Calculated properties

amorphous Si-Te-Ge (40 at.% Te and 16 at.% Ge, balance Si)
functional: r²SCAN with HSE06's shift
remark: a learned potential made the glass
index of refraction (n) for 1550 nm light: 3.925

amorphous GeSbTe₂
functional: r²SCAN with HSE06's shift
remark: a learned potential made the glass
index of refraction (n) for 1550 nm light: 5.129

amorphous Ge-Se-Te-Sb (20 at.% Se, 19 at.% Te and 11 at.% Sb, balance Ge)
functional: r²SCAN with HSE06's shift
remark: a learned potential made the glass
index of refraction (n) for 1550 nm light: 4.449

amorphous Ge32Si17Se30S21
functional: r²SCAN with HSE06's shift
remark: a learned potential made the glass
index of refraction (n) for 1550 nm light: 2.881

amorphous Se-Te-As (27 at.% Te and 21 at.% As, balance Se)
functional: r²SCAN with HSE06's shift
remark: a learned potential made the glass
index of refraction (n) for 1550 nm light: 3.455

amorphous Se-Sb-Si-Ag (19 at.% Sb, 14 at.% Si and 5 at.% Ag, balance Se)
functional: r²SCAN with HSE06's shift
remark: a learned potential made the glass
index of refraction (n) for 1550 nm light: 2.748

amorphous Sb-Te-Ga (44 at.% Te and 8 at.% Ga, balance Sb)
functional: r²SCAN with HSE06's shift
remark: a learned potential made the glass
index of refraction (n) for 1550 nm light: 5.267

amorphous Ge₂Si₅Se₃
functional: r²SCAN with HSE06's shift
remark: a learned potential made the glass
index of refraction (n) for 1550 nm light: 3.327

amorphous Te-Ge-Ga (37 at.% Ge and 6 at.% Ga, balance Te)
functional: r²SCAN with HSE06's shift
remark: a learned potential made the glass
index of refraction (n) for 1550 nm light: 4.393

amorphous Se-Sb-Te-Ge (29 at.% Sb, 10 at.% Te and 8 at.% Ge, balance Se)
functional: r²SCAN with HSE06's shift
remark: a learned potential made the glass
index of refraction (n) for 1550 nm light: 3.216

amorphous Ge25Se46S29
functional: r²SCAN with HSE06's shift
remark: a learned potential made the glass
index of refraction (n) for 1550 nm light: 2.297

amorphous GeSb₆Se₃
functional: r²SCAN with HSE06's shift
remark: a learned potential made the glass
index of refraction (n) for 1550 nm light: 5.163

amorphous Se-As (18 at.% As, balance Se)
functional: r²SCAN with HSE06's shift
remark: a learned potential made the glass
index of refraction (n) for 1550 nm light: 2.731

amorphous S-Sb-Ge-Se (31 at.% Sb, 18 at.% Ge and 10 at.% Se, balance S)
functional: r²SCAN with HSE06's shift
remark: a learned potential made the glass
index of refraction (n) for 1550 nm light: 3.241

amorphous Te-Ge-Ga (31 at.% Ge and 22 at.% Ga, balance Te)
functional: r²SCAN with HSE06's shift
remark: a learned potential made the glass
index of refraction (n) for 1550 nm light: 4.106

amorphous Ge27As12Te61
functional: r²SCAN with HSE06's shift
remark: a learned potential made the glass
index of refraction (n) for 1550 nm light: 4.479

amorphous Se-As (43 at.% As, balance Se)
functional: r²SCAN with HSE06's shift
remark: a learned potential made the glass
index of refraction (n) for 1550 nm light: 2.896

amorphous Te-Sb-Ge (29 at.% Sb and 21 at.% Ge, balance Te)
functional: r²SCAN with HSE06's shift
remark: a learned potential made the glass
index of refraction (n) for 1550 nm light: 5.112

amorphous Si-Te-Sb (33 at.% Te and 22 at.% Sb, balance Si)
functional: r²SCAN with HSE06's shift
remark: a learned potential made the glass
index of refraction (n) for 1550 nm light: 4.347

amorphous In19Se81
functional: r²SCAN with HSE06's shift
remark: a learned potential made the glass
index of refraction (n) for 1550 nm light: 2.838

amorphous Se-Ag-Ge-Sb (24 at.% Ag, 5 at.% Ge and 5 at.% Sb, balance Se)
functional: r²SCAN with HSE06's shift
remark: a learned potential made the glass
index of refraction (n) for 1550 nm light: 3.711

amorphous Se-As-Sb (23 at.% As and 19 at.% Sb, balance Se)
functional: r²SCAN with HSE06's shift
remark: a learned potential made the glass
index of refraction (n) for 1550 nm light: 3.081

amorphous Te-Ge-As (37 at.% Ge and 24 at.% As, balance Te)
functional: r²SCAN with HSE06's shift
remark: a learned potential made the glass
index of refraction (n) for 1550 nm light: 4.670

amorphous Te-Se-Ge (42 at.% Se and 13 at.% Ge, balance Te)
functional: r²SCAN with HSE06's shift
remark: a learned potential made the glass
index of refraction (n) for 1550 nm light: 3.534

amorphous S-Se-Si (34 at.% Se and 15 at.% Si, balance S)
functional: r²SCAN with HSE06's shift
remark: a learned potential made the glass
index of refraction (n) for 1550 nm light: 2.094

amorphous Se-Te-As-Ge (28 at.% Te, 21 at.% As and 21 at.% Ge, balance Se)
functional: r²SCAN with HSE06's shift
remark: a learned potential made the glass
index of refraction (n) for 1550 nm light: 3.241

amorphous Se-Ge-S (40 at.% Ge and 8 at.% S, balance Se)
functional: r²SCAN with HSE06's shift
remark: a learned potential made the glass
index of refraction (n) for 1550 nm light: 2.803

amorphous Si19Sb12Se54S15
functional: r²SCAN with HSE06's shift
remark: a learned potential made the glass
index of refraction (n) for 1550 nm light: 2.386

amorphous Ge-Se-As (34 at.% Se and 24 at.% As, balance Ge)
functional: r²SCAN with HSE06's shift
remark: a learned potential made the glass
index of refraction (n) for 1550 nm light: 3.927

amorphous Si-Se-Ge (38 at.% Se and 12 at.% Ge, balance Si)
functional: r²SCAN with HSE06's shift
remark: a learned potential made the glass
index of refraction (n) for 1550 nm light: 3.008

amorphous Se-Si-Ag (25 at.% Si and 5 at.% Ag, balance Se)
functional: r²SCAN with HSE06's shift
remark: a learned potential made the glass
index of refraction (n) for 1550 nm light: 2.415

amorphous S-Ge-Te (19 at.% Ge and 10 at.% Te, balance S)
functional: r²SCAN with HSE06's shift
remark: a learned potential made the glass
index of refraction (n) for 1550 nm light: 2.264